PBEsol run on Co₈RhNi in P4/m finished: formation energy referenced to the I4/m phases of RhCo₄ and NiCo₄ = 3.951 meV atom⁻¹, Poisson's ratio (Voigt–Reuss–Hill average) = 0.297, polycrystalline longitudinal sound velocity = 6.262 km s⁻¹, transverse wave speed c_T in a polycrystalline solid = 3.364 km s⁻¹, Debye temperature (elastic) = 505.6 K